Calculated properties

A complex of a N dopant on an O site and an O vacancy (N_O–V_O) in α-aluminum(III) oxide (charge 0, C1 symmetry, atom: the defect's N, with 4 Al as neighbours) was studied in DFT-r2SCAN, where its largest principal self-force constant with all other atoms frozen equals 36.9 eV/Å², its middle eigenvalue of the on-site force-constant matrix with all other atoms held fixed equals 25.9 eV/Å² and its smallest eigenvalue of the on-site force-constant matrix with all other atoms held fixed equals 16.2 eV/Å².